DFT (r2SCAN) run on Ag [#225], Fe on Ag's site at the intrinsic stacking fault on (111) (remark: an electronic state is unsure) finished: magnetic moment of Fe (on the site nearest the fault plane) = 3.16 μB, magnetic moment of Fe (far from the fault) = 3.16 μB
DFT (r2SCAN) run on Al3Sc [#221], Fe on Sc's site at the antiphase boundary on (111), R = 1/2[1-10] finished: magnetic moment of Fe (on the site nearest the fault plane) = 2.67 μB, magnetic moment of Fe (far from the fault) = 2.70 μB